First-principles data

Ca2LuTaN4 (calcium lutetium tantalum nitride) (#13), gap: HSE06, wavelength: 193, period: 100, width: 30, height: 150 / an index that was given by hand (remark: with an index that was given by hand) / extinction ratio of the wire grid at 193 nm: 58.0 dB / WGP transmittance at 193 nm: 28 % / film refractive index at 193 nm: 2.20 / optical constant k of the film at 193 nm: 1.16